Crystal & Symmetry & Method & Density of states within about 0.2 eV of the Fermi level [states/eV per atom] \\
\hline
CaY2AlO & No. 123 & SCAN+rVV10 & 0.403 \\